First-principles data

DFT-r2SCAN run on Hf2CuZn6 (P-3m1, trigonal), (10-10)-oriented surface, 9.2 Å thick layer finished: N(E) within ~0.2 eV of E_F = 0.564 states/eV per atom
SOGGA run on SrRh2Ga2 (I4/mmm, tetragonal), (100)-oriented surface, 6.5 Å thick layer finished: N(E) within ~0.2 eV of E_F = 0.384 states/eV per atom